DFT results

Within DFT-PBE, trigonal TaTi$_{3}$N$_{4}$ [P$\bar{3}$m1, trigonal] is found to have a density of states N(E) averaged over approximately E$_{F}$ ± 0.2 eV of 0.628 states/eV per atom.
Within DFT-PBEsol, WTiO4 [Cmmm] (-1% biaxial strain in the (100) plane) is found to have a density of states N(E) averaged over approximately E$_{F}$ ± 0.2 eV of 0.575 states/eV per atom, an energy difference ΔE with respect to the unstrained lattice of 4.066 meV atom⁻¹ and an average in-plane stress (tensile positive) of -6.223 GPa.
tetragonal CaCoNiP$_{2}$ [I$\bar{4}$m2, tetragonal] was studied in DFT-r2SCAN, where its density of states N(E) averaged over approximately E$_{F}$ ± 0.2 eV equals 0.369 states/eV per atom, its spin polarization around the Fermi energy equals -15.54 % and its largest single-site spin moment (m$_{max}$) equals 1.167 μ_B.
Within DFT-PBE, CaPd2As2 [I4/mmm] is found to have a density of states N(E) averaged over approximately E$_{F}$ ± 0.2 eV of 0.391 states/eV per atom.
ScCl2 [Fm-3m] was studied in revPBE, where its density of states N(E) averaged over approximately E$_{F}$ ± 0.2 eV equals 1.823 states/eV per atom and its average Fermi velocity equals 1.236 10⁵ m/s.
orthorhombic Rh$_{3}$Cu [Pmmm, orthorhombic] (lattice parameters set to Pt$_{3}$Cu values) was studied in DFT-PBE, where its density of states N(E) averaged over approximately E$_{F}$ ± 0.2 eV equals 1.575 states/eV per atom and its average Fermi velocity equals 2.431 10⁵ m/s.
Within DFT-PBEsol, cubic Ti$_{4}$C$_{3}$N [Pm$\bar{3}$m, cubic] (uniaxially strained by +3% along [001], zero transverse strain) is found to have a density of states N(E) averaged over approximately E$_{F}$ ± 0.2 eV of 0.227 states/eV per atom, an energy difference ΔE with respect to the unstrained lattice of 14.07 meV atom⁻¹ and an axial stress under uniaxial loading (tensile positive) of 14.59 GPa.
Within DFT-r2SCAN, tetragonal ordered Hf$_{0.5}$Zr$_{0.5}$Si [P4/mmm, tetragonal] is found to have a density of states N(E) averaged over approximately E$_{F}$ ± 0.2 eV of 0.211 states/eV per atom and an average Fermi velocity of 4.198 10⁵ m/s.